{"formula": "bixbyite diindium trioxide", "case": "defect pair of tin on the indium site and magnesium on the indium site", "xc": "PBE0", "(+/0) defect level above the top of the valence band [eV]": 0.90}
{"formula": "anatase (titanium(IV) oxide)", "case": "defect pair of a titanium vacancy defect and an oxygen vacancy defect", "xc": "r2SCAN", "remark": "the host may rearrange around v_O–v_Ti(+2); a lower state of v_O–v_Ti(+2) may be missing; the host may rearrange around v_O–v_Ti(+1)", "(2+/+) defect level above the top of the valence band [eV]": 0.41}